Simulation summary

| compound | system | theory | remark | result |
|---|---|---|---|---|
| Ti_2 supported on non-terminated Ge(100) with a p(2×2) buckled-dimer structure | lowest-energy configuration found, surface reaction allowed | r2SCAN+rVV10 | this method missed its lab check; an atom lies within the surface; includes the cost of raising sunken adatoms to the surface; it reacts with the surface, and a lower structure may well be missing | energy released per atom when isolated adatoms aggregate into the cluster (positive if exothermic) -0.19 eV |
| clean TiC(100) surface with an adsorbed Re_3 cluster | lowest total energy among the structures sampled, no cluster-surface reaction | r2SCAN+rVV10 | this method missed its lab check | energy released per atom when isolated adatoms aggregate into the cluster (positive if exothermic) 0.75 eV; detachment energy of one atom to an isolated adatom 1.61 eV; excess energy per atom relative to the bulk metal 2.58 eV; E$_{bind}$ per atom, free-atom reference (positive = stable) 5.38 eV |
| Al_2 on single-layer MoTe$_{2}$ | lowest total energy among the structures sampled, no cluster-surface reaction | HSE06+D3(BJ)//r2SCAN+rVV10 | the same calculation in r2SCAN+rVV10 missed its lab check | energy released per atom when isolated adatoms aggregate into the cluster (positive if exothermic) 0.03 eV; detachment energy of one atom to an isolated adatom 0.06 eV; E$_{bind}$ per atom, free-atom reference (positive = stable) 1.86 eV |
| a 5-atom Mn cluster on TiN(111), with a full layer of F in the places of the next N | lowest form found, unreacted with the surface | GGA-PBEsol | the same calculation in r2SCAN+rVV10 missed its lab check; a larger cell may hold a lower, longer shape; rests on an intact structure that is metastable against reacting with the surface; an idealized termination | energy released per atom when isolated adatoms aggregate into the cluster (positive if exothermic) 1.70 eV; detachment energy of one atom to an isolated adatom 2.69 eV; E$_{bind}$ per atom, free-atom reference (positive = stable) 1.81 eV; fragmentation energy into adsorbed clusters of 3 and 2 atoms 3.88 eV |
| Pd_2 on α-cristobalite SiO$_{2}$(101) with 4.9 F/nm² | lowest total energy among the structures sampled, no cluster-surface reaction | rev-vdW-DF2 | the same calculation in r2SCAN+rVV10 missed its lab check; an atom lies within the surface | energy released per atom when isolated adatoms aggregate into the cluster (positive if exothermic) 0.41 eV; detachment energy of one atom to an isolated adatom 0.81 eV |
| clean IrO$_{2}$(110) surface with an adsorbed Co_2 cluster | lowest total energy among the structures sampled, no cluster-surface reaction | r2SCAN+rVV10 | this method missed its lab check; may include a change of the surface itself; the thin slab distorts | energy released per atom when isolated adatoms aggregate into the cluster (positive if exothermic) 0.31 eV; detachment energy of one atom to an isolated adatom 0.62 eV |
| 4-atom Sn nanocluster on the clean (10$\bar{1}$0) face of wurtzite-type ZnO | lowest total energy among the structures sampled, no cluster-surface reaction | r2SCAN+rVV10 | this method missed its lab check; rests on an intact structure that is metastable against reacting with the surface | energy released per atom when isolated adatoms aggregate into the cluster (positive if exothermic) 0.84 eV; detachment energy of one atom to an isolated adatom 0.94 eV |
| a 4-atom Sb cluster on 4H-SiC(0001), with one H on each top Si atom | lowest form found, unreacted with the surface | r2SCAN+rVV10 | this method missed its lab check; rests on an intact structure that is metastable against reacting with the surface | energy released per atom when isolated adatoms aggregate into the cluster (positive if exothermic) 2.23 eV; detachment energy of one atom to an isolated adatom 3.76 eV |
| cluster of 4 indium atoms on the molybdenum (110) surface with half a monolayer of oxygen ordered (2×1) in threefold hollow sites | lowest total energy among the structures sampled, no cluster-surface reaction | GGA-PBEsol | the same calculation in r2SCAN+rVV10 missed its lab check | energy released per atom when isolated adatoms aggregate into the cluster (positive if exothermic) 0.06 eV; detachment energy of one atom to an isolated adatom -0.09 eV; E$_{bind}$ per atom, free-atom reference (positive = stable) 2.78 eV; fragmentation energy into adsorbed clusters of 2 and 2 atoms -0.12 eV |
| Co_2 supported on non-terminated Si(100) with a p(2×2) buckled-dimer structure | lowest total energy among the structures sampled, no cluster-surface reaction | r2SCAN+rVV10 | this method missed its lab check; an atom lies within the surface; the lowest form lies wholly beneath the top layer; the intact adatom is only metastable; rests on an intact structure that is metastable against reacting with the surface; the flat form isn't level | energy released per atom when isolated adatoms aggregate into the cluster (positive if exothermic) -0.01 eV; detachment energy of one atom to an isolated adatom -0.02 eV |
| Pt(111)-supported In3 cluster | lowest total energy among the structures sampled, no cluster-surface reaction | RPBE | the same calculation in r2SCAN+rVV10 missed its lab check | energy released per atom when isolated adatoms aggregate into the cluster (positive if exothermic) -0.11 eV; detachment energy of one atom to an isolated adatom -0.18 eV; E$_{bind}$ per atom, free-atom reference (positive = stable) 3.15 eV |
| 2-atom iron cluster on an unsupported MoS$_{2}$ monolayer with one out of 16 upper-layer S atoms missing | lowest total energy among the structures sampled, no cluster-surface reaction | r2SCAN+rVV10 | this method missed its lab check; each separated part has a vacancy of its own; its magnetic state differs between methods | energy released per atom when isolated adatoms aggregate into the cluster (positive if exothermic) -0.54 eV; detachment energy of one atom to an isolated adatom -1.09 eV |
| iridium cluster (n = 5) on a bare monoclinic-phase WO$_{3}$(001) substrate | lowest total energy among the structures sampled, no cluster-surface reaction | rev-vdW-DF2 | the same calculation in r2SCAN+rVV10 missed its lab check; an atom lies within the surface | energy released per atom when isolated adatoms aggregate into the cluster (positive if exothermic) 1.34 eV; detachment energy of one atom to an isolated adatom 1.83 eV |
| clean ZrN(100) surface with an adsorbed Ta_2 cluster | lowest total energy among the structures sampled, no cluster-surface reaction | RPBE | the same calculation in r2SCAN+rVV10 missed its lab check | energy released per atom when isolated adatoms aggregate into the cluster (positive if exothermic) 1.08 eV; detachment energy of one atom to an isolated adatom 2.16 eV; excess energy per atom relative to the bulk metal 2.42 eV; E$_{bind}$ per atom, free-atom reference (positive = stable) 5.06 eV |
| Ag(111)-supported Zn4 cluster | lowest total energy among the structures sampled, no cluster-surface reaction | r2SCAN+rVV10 | this method missed its lab check | energy released per atom when isolated adatoms aggregate into the cluster (positive if exothermic) 0.21 eV; detachment energy of one atom to an isolated adatom 0.23 eV; excess energy per atom relative to the bulk metal 0.40 eV; E$_{bind}$ per atom, free-atom reference (positive = stable) 1.29 eV; fragmentation energy into adsorbed clusters of 2 and 2 atoms 0.55 eV |
| Rh(111)-supported Pt5 cluster | lowest total energy among the structures sampled, no cluster-surface reaction | RPBE | the same calculation in r2SCAN+rVV10 missed its lab check; a larger cell may hold a lower, longer shape | energy released per atom when isolated adatoms aggregate into the cluster (positive if exothermic) 0.40 eV; detachment energy of one atom to an isolated adatom 0.69 eV; excess energy per atom relative to the bulk metal 0.38 eV; E$_{bind}$ per atom, free-atom reference (positive = stable) 4.45 eV; fragmentation energy into adsorbed clusters of 3 and 2 atoms 0.69 eV |
| clean TaC(100) surface with an adsorbed Sb_3 cluster | lowest total energy among the structures sampled, no cluster-surface reaction | RPBE | the same calculation in r2SCAN+rVV10 missed its lab check | energy released per atom when isolated adatoms aggregate into the cluster (positive if exothermic) -0.26 eV; detachment energy of one atom to an isolated adatom 0.01 eV; E$_{bind}$ per atom, free-atom reference (positive = stable) 2.36 eV |
| clean InP(110) surface with an adsorbed Pd_3 cluster | lowest-energy configuration found, surface reaction allowed | GGA-PBEsol | the same calculation in r2SCAN+rVV10 missed its lab check; an atom lies within the surface; includes the cost of raising sunken adatoms to the surface; it reacts with the surface, and a lower structure may well be missing | energy released per atom when isolated adatoms aggregate into the cluster (positive if exothermic) 0.28 eV |
| Mg_2 cluster on the clean NiSi(010) surface, Pnma setting with b as the shortest lattice parameter | lowest total energy among the structures sampled, no cluster-surface reaction | r2SCAN+rVV10 | this method missed its lab check; the thin slab distorts; the surface is metastable, as it has a lower form | energy released per atom when isolated adatoms aggregate into the cluster (positive if exothermic) -0.03 eV; detachment energy of one atom to an isolated adatom -0.05 eV; excess energy per atom relative to the bulk metal -0.85 eV; E$_{bind}$ per atom, free-atom reference (positive = stable) 2.67 eV |
| clean MgO(100) surface with an adsorbed Bi_3 cluster | lowest total energy among the structures sampled, no cluster-surface reaction | r2SCAN+rVV10 | this method missed its lab check; the flat form isn't level | energy released per atom when isolated adatoms aggregate into the cluster (positive if exothermic) 1.42 eV; detachment energy of one atom to an isolated adatom 2.17 eV; E$_{bind}$ per atom, free-atom reference (positive = stable) 1.83 eV |
| Pt_2 on single-layer MoSe$_{2}$ | lowest total energy among the structures sampled, no cluster-surface reaction | GGA-PBEsol | the same calculation in r2SCAN+rVV10 missed its lab check; the flat form isn't level | energy released per atom when isolated adatoms aggregate into the cluster (positive if exothermic) 0.05 eV; detachment energy of one atom to an isolated adatom 0.09 eV; excess energy per atom relative to the bulk metal 2.94 eV |
| a 4-atom Ir cluster on hydroxylated α-Al2O3(0001), with 15.3 bridging OH per nm² | lowest form found, unreacted with the surface | HSE06+D3(BJ)//r2SCAN+rVV10 | the same calculation in r2SCAN+rVV10 missed its lab check; the intact adatom is only metastable | energy released per atom when isolated adatoms aggregate into the cluster (positive if exothermic) 2.24 eV |
| Zn_4 supported on single-layer h-BN | lowest total energy among the structures sampled, no cluster-surface reaction | GGA-PBEsol | the same calculation in r2SCAN+rVV10 missed its lab check | energy released per atom when isolated adatoms aggregate into the cluster (positive if exothermic) 0.37 eV; detachment energy of one atom to an isolated adatom 0.90 eV; excess energy per atom relative to the bulk metal 1.16 eV; E$_{bind}$ per atom, free-atom reference (positive = stable) 0.42 eV; fragmentation energy into adsorbed clusters of 2 and 2 atoms 1.23 eV |
| clean RuO$_{2}$(110) surface with an adsorbed Sb_4 cluster | lowest total energy among the structures sampled, no cluster-surface reaction | RPBE | the same calculation in r2SCAN+rVV10 missed its lab check; the program warned about an electronic state; the slab's magnetism may be an artefact | energy released per atom when isolated adatoms aggregate into the cluster (positive if exothermic) 0.50 eV; detachment energy of one atom to an isolated adatom 0.69 eV; E$_{bind}$ per atom, free-atom reference (positive = stable) 2.54 eV; fragmentation energy into adsorbed clusters of 2 and 2 atoms 0.05 eV |